[GLLB-SC] HfSn3O8 in P2/m: theoretical minimum direct energy gap = 3.845 eV
[DFT-LDA] VTiCN in #123: density of states N(E) averaged over approximately E_F ± 0.2 eV = 0.512 states/eV per atom, mean Fermi speed = 5.080 10⁵ m/s, G_VRH = 224.0 GPa, isotropic Young's modulus in the Voigt–Reuss–Hill (VRH) scheme = 547.3 GPa, elastic constant C11 = 581.7 GPa, elastic constant C12 = 233.7 GPa
[DFT (PBEsol)] SrBi₂TiO₆ in #155: ΔH_f = -1.9 eV per atom
[GFN1-xTB (tight binding)] Si₄Ge₃C in #215: V/N = 19 A^3/atom
[DFT-LDA] Pb₂NbTiO₆ in #123, +3.6% biaxial strain parallel to (110): lattice strain Δd/d_0 of the (110) planes = -3.247 %
[MACE-MPA-0+D3(BJ) (machine-learned potential)] Ga2SeS in P63mc, +1.5% biaxial strain in the (0001) plane, other dimensions held: strain energy E_s = 4.278 meV/atom, mean in-plane stress σ_∥ (positive = tensile) = 1.827 GPa
[r2SCAN+D3(BJ)] K₂CdF₂Br₂ in #123: ΔH_f = -2.3 eV per atom
[DFT (PBE)] BiSbTe3 in C2: a-axis length = 11.50 Å, lattice constant b = 8.309 Å, c-axis lattice parameter = 7.780 Å, density = 6.646 g cm⁻³, mean nearest-neighbour (NN) spacing = 2.929 Å, angle β between the conventional lattice vectors a and c = 106.5 deg
[DFT (PBEsol)] AuInCr₄Te₈ in #216: ΔH_f = -0.1 eV per atom
[rev-vdW-DF2] SnPtS₂Se₂ in #10: m_e* = 0.66 mₑ
[DFT (PBEsol)] NaNiO2 in P21/c, +3% biaxial strain in the (001) plane: distance from Na to its farthest first-shell neighbor = 2.483 Å, lattice strain Δd/d_0 of the (001) planes = -2.261 %
[DFT (PBE)] WC-type HfN: DOS(E_F) = 0.888 states/eV per atom, energy per atom referenced to the P63/mmc structure = 384.6 meV/atom
[r2SCAN+rVV10] ordered PbS₀.₂₅Se₀.₇₅ in #25: m_h* (harmonic average over directions) = 0.204 mₑ
[HSE06 hybrid DFT] Ta3NbAs3P in C2 (remark: doubtful: the step to a band edge, which was taken from another method's bands, may not hold here): theoretical minimum direct energy gap = 0.279 eV
[r2SCAN meta-GGA] TaN in #109, -1% biaxial strain parallel to (001): a-axis length = 2.877 Å, c-axis lattice parameter = 10.30 Å, density = 15.19 g cm⁻³, mean nearest-neighbour (NN) spacing = 2.201 Å, d_min(N–first shell) = 2.201 Å, distance from N to its farthest first-shell neighbor = 2.253 Å; vs measured: unstrained TaN (phase not stated): density = 14.1 g/cm³ (X-ray density)
[RPBE] Ag₅CuSn₂ in #6: density of states N(E) averaged over approximately E_F ± 0.2 eV = 0.253 states/eV per atom